A recoiling N atom in Si3N4 (β-Si3N4 structure, on a threefold axis, bonded to 3 Si, 182-atom cell at 0 K, kicked about 3° off the line of one of its bonds, towards that neighbour, 3° from pointing at a bonded neighbour, 87° from the c axis, on a line that passes 0.1 Å from the Si atom 1.7 Å ahead) was studied in r2SCAN molecular dynamics, where its farthest excursion of the struck atom (after a recoil of 35.7 eV) equals 2.09 Å, its farthest excursion of the struck atom (after a recoil of 42.8 eV) equals 2.38 Å, its farthest excursion of the struck atom (after a recoil of 46.9 eV) equals 2.52 Å, its farthest excursion of the struck atom (after a recoil of 51.4 eV) equals 2.95 Å, its farthest excursion of the struck atom (after a recoil of 56.3 eV) equals 3.56 Å and its farthest excursion of the struck atom (after a recoil of 61.6 eV) equals 3.33 Å.
Within DD-PBE0 + transition-state theory with r2SCAN prefactors, an O vacancy that has trapped two H in amorphous InGaZnO₄ (mean over sites) (remark: a learned potential made the glass; not checked against measurements) is found to have a log10 of the lowest-barrier hop's rate per second (charge 0, from two H on metals to one H on metal and a hydroxyl, at 100 °C) of -3.3 and a log10 of the lowest-barrier hop's rate per second (charge 0, from two H on metals to one H on metal and a hydroxyl, at 250 °C) of 1.4.
Within r2SCAN with semicore states, an In atom (bonded to 6 O at 2.10 to 2.25 Å) in amorphous multicomponent oxide with In, Ga and Zn cations in a mole ratio of 4:1:1 (defect-free, quenched sample 6) (remark: such values missed their lab check, which had only other elements; a learned potential made the glass) is found to have a quadrupole coupling C_Q of ¹¹⁵In of 116 MHz.
Within PBEsol, Au on Pt's site at the 1/2⟨110⟩ edge dislocation in Pt (Fm-3m) (Burgers vector 1/2⟨110⟩, line along ⟨112⟩, glide plane (111), one defect per 9.6 Å of line) (remark: the same calculation in r2SCAN missed its lab check in other metals) is found to have a binding energy to the dislocation (positive if they attract) of 0.29 eV.
Within G0W0@r2SCAN + r2SCAN relaxation energies, Cl on the Sb site in Al₈SbAs₇ (F-43m, #216) (an ordered alloy) (remark: a charge may not be stable; not converged with the cell's size; not checked against measurements) is found to have a transition level above valence band (+2/+1) of 1.39 eV and a transition level above valence band (+1/0) of 1.46 eV.
Within TASK, a single Ge vacancy in the near-interface region of HfO₂ on (001)-oriented Ge (4.7 Å into the Ge from interface 1, the upper (001) face of Ge against HfO2, at a site bonded to 4 Ge) (remark: one site in one model; one charge is only metastable; the same calculation in HSE06 missed its lab check) is found to have a transition level above valence band of Ge (+2/+1) of -0.50 eV and a transition level above valence band of Ge (+1/0) of -0.76 eV.
three-coordinate N bonded to three Si atoms in place of a dangling-bond Si near the SiO₂/Si(001) boundary (0.8 Å into the Si from interface 2) was studied in HSE06 (remark: one site in one model), where its net spin moment (charge state -2) equals 0.00 μB, its length of the N atom's shortest bond, to Si (charge state -2) equals 1.653 Å and its intrinsic atomic orbital (IAO) charge of the N atom (charge state -2) equals -1.10 e.
Within HSE06, oxygen interstitial close to the SiO₂/Si₃N₄ interface (1.5 Å into the amorphous Si3N4 from interface 2, bonded to 3 Si at charge +2, bonded to 2 Si at charge -2) (remark: one site in one model; the glass itself may hold the carrier; includes a wider rearrangement of the stack; the defect moves or rebonds away from this site; this method missed its lab check) is found to have a transition level above valence band of amorphous Si3N4 (+1/0) of 0.27 eV, a transition level below conduction band of amorphous Si3N4 (+1/0) of 4.17 eV, a transition level above valence band of amorphous SiO2 (+1/0) of 2.60 eV and a transition level below conduction band of amorphous SiO2 (+1/0) of 4.87 eV.
amorphous indium tungsten oxide (In:W = 5:1 in atomic ratio) with interstitial hydrogen (Fermi level at the conduction band minimum, against ½H2) was studied in HISS (remark: a learned potential made the glass; not checked against measurements; single trapped electrons weren't searched, and may be lower in hybrids), where its standard deviation over sites of the formation energy (charge +1) equals 0.28 eV, its standard deviation over sites of the formation energy (charge -1) equals 0.38 eV and its standard deviation over sites of the formation energy (charge -1, counting only the hydride at -1) equals 0.33 eV.
Within LAK on r2SCAN geometries, an O atom (bonded to 2 In and 2 Ga at 1.89 to 2.29 Å) (the higher in coupling of 2 such) in amorphous InGaO_x (In/Ga = 1/1) (defect-free, quenched sample 8) (remark: such values missed their lab check; a learned potential made the glass) is found to have a quadrupole coupling C_Q of ¹⁷O of 2.59 MHz.
One N2 molecule in SnO₂ in non-crystalline form (at one cell's lowest site, centred 2.24 Å from the nearest atom of the undisturbed glass, closest contact N to O 2.39 Å) was studied in r2SCAN+rVV10 (remark: not checked against measurements; a learned potential made the glass; for the intact gas, which may also react with the glass), where its solution energy (from the free gas, negative if bound) equals 0.88 eV and its zero-point correction to the solution energy equals 0.08 eV.
Within r2SCAN on HSE06 geometries, the Mn-Ga pair (Mnᵢ–Ga_Si) in silicon (charge +1, spin 5/2, about C3v symmetry, nucleus: Mn with 1 Ga at 2.47 Å and 9 Si at 2.52 to 2.82 Å, part of the defect and with the most spin) is found to have a net spin on the atom (in its Voronoi cell) of 3.941 electrons.
Within r2SCAN, interstitial hydrogen close to the interface of m-ZrO₂(001) with amorphous SiO₂ (0.7 Å into the amorphous SiO2 from interface 1, bonded to 1 O at charge +1, bonded to 1 Si at charge -1) (remark: one site in one model; shallow levels aren't counted; its depth differs with its charge) is found to have a stable charge with the Fermi level at the VBM of monoclinic ZrO2 of 1 e and a stable charge with the Fermi level at the CBM of monoclinic ZrO2 of -1 e.
Within PBEsol on r2SCAN geometries, Pd diffusing by the vacancy mechanism in zirconium disilicide (Cmcm, #63) (on Si's site, paired with a vacancy of Si, axes c < a < b) (remark: not checked against measurements; activation energies built on it missed their lab check) is found to have a migration barrier (within the (010) plane) of 1.46 eV, a upper bound on the migration barrier (in all three dimensions) of 2.37 eV and a top of the highest hop in which the guest moves (above the lowest guest-vacancy pair) of 1.46 eV.
Within ωB97X-D3(BJ), an intermediate of the gas-phase ligand exchange YCl3 + Al(C2H5)3 → Y(C2H5)Cl2 + Al(C2H5)2Cl (singlet, with both the old and the new bonds) is found to have a Y-Cl distance (bond that the reaction breaks) of 2.58 Å, a Y-Cl Mayer bond order (bond that the reaction breaks) of 0.61, a Al-C distance (bond that the reaction breaks) of 2.09 Å, a Al-C Mayer bond order (bond that the reaction breaks) of 0.67, a Y-C distance (bond that the reaction forms) of 2.48 Å and a Y-C Mayer bond order (bond that the reaction forms) of 0.41.
Within r2SCAN+rVV10 on rev-vdW-DF2 geometries, an ordered monolayer of the thiol C6H6S (R-SH → RS* + ½ H2, R = phenyl) on unmodified palladium (111) (3.81 molecules per nm², 2 per cell) (remark: this kind of calculation missed its lab check; r2SCAN+rVV10's magnetism here may be an artefact; such changes were mostly too negative) is found to have a change in work function on coating of -1.56 eV.
Within r2SCAN + T-matrix and Boltzmann transport, C on the Al site in aluminum antimonide (charge -1, no free-carrier scattering, 1e20 defects/cm³) (remark: this method missed its lab check on dopants that give free carriers; the defect's scattering is probably a little low) is found to have a reduction of the lattice thermal conductivity at 300 K of 49 % and an added thermal resistivity at 300 K of 16 m K/kW.
Within harmonic transition-state theory on RPBE//rev-vdW-DF2, the reaction Al(C2H5)3* → Al(C2H5)2* + C2H5* on Al-terminated RuAl(100) precovered with 1.9 dmbd per nm² (1.61 nm² cell, dmbd: 2,3-dimethylbutadiene) (remark: the layer rearranges into a higher form than its reference, and a lower one may exist; may be too fast, as any rise to the separated fragments isn't counted; the reactant is unbound in this method, so this means little) is found to have a log10 of the forward rate constant in s⁻¹ (200 °C) of 0.9, a log10 of the forward rate constant in s⁻¹ (300 °C) of 3.2 and a log10 of the forward rate constant in s⁻¹ (400 °C) of 4.7.
N substituting for O near the a-HfO₂/a-InGaZn₄O₇ interface (1.7 Å into the amorphous HfO2 from interface 2, at a site bonded to 3 Hf) was studied in HSE06 (remark: one site in one model; includes a wider rearrangement of the stack; not converged with the cell's size; its depth differs with its charge; this method missed its lab check), where its effective correlation energy U (charge +3) equals -1.10 eV, its effective correlation energy U (charge +2) equals -0.41 eV and its effective correlation energy U (charge +1) equals 0.91 eV.
Si–Si bond breaking by HF attack on Si(OH)₃-SiH₂SiH₃ in water (cluster model for Si) (3 further explicit waters, etchant at 1 mol/L, associative path) was studied in ωB97M-V/C-PCM//B3LYP-D4 (remark: this method missed its lab check), where its Gibbs energy of the product complex relative to the separated reactants (25 °C) equals -109.9 kJ/mol.
Within RPBE on r2SCAN geometries, Mg migration by the vacancy mechanism in ZrB2 (P6/mmm) (on Zr's site, paired with a vacancy of Zr, rich limits set by the pure elements or spontaneous vacancies, ignoring other compounds) (remark: the same calculation in r2SCAN missed its lab check; may not be converged with the cell's size; diffusion in real samples may be far faster) is found to have an activation energy of diffusion with equilibrium vacancies (Zr-rich) of 10.38 eV and an activation energy of diffusion with equilibrium vacancies (B-rich) of 7.39 eV.
an O vacancy near the interface of SiO2 on the polar faces of 4H-SiC (model 3) (0.8 Å into the amorphous SiO2 from interface 1, the Si face, (0001), of 4H-SiC against SiO2, at a site bonded to 2 Si, Fermi level at the VBM of 4H-SiC, against O2 molecules) was studied in HISS (remark: one site in one model; the carrier is trapped on other atoms nearby; not checked against measurements), where its formation energy (charge -1) equals 8.75 eV.
the vapor-phase conversion of Si(CH₃)₄ and CF₃ into Si(CH₂)(CH₃)₃ and CHF₃ by an abstraction mechanism was studied in ωB97X-D3(BJ), where its reaction entropy at 298 K and 1 bar equals 27.9 J/(mol K) and its zero-point contribution to the reaction enthalpy equals -1.7 kJ/mol.
The H-N pair (Hᵢ–N_O) in cubic yttrium oxide (charge +1, spin 1/2, about C1 symmetry, nucleus: O with 4 Y at 2.19 to 2.31 Å, 4.55 Å from the atom with the most spin) was studied in PBEsol on HSE06 geometries (remark: this charge is never the stable one), where its isotropic ¹⁷O hyperfine coupling a equals -3.02 MHz, its axial ¹⁷O hyperfine coupling b (A∥ = a + 2b) equals -7.53 MHz, its quadrupole coupling eQVzz/h of ¹⁷O equals -0.66 MHz and its net spin on the atom (in its Voronoi cell) equals 0.050 electrons.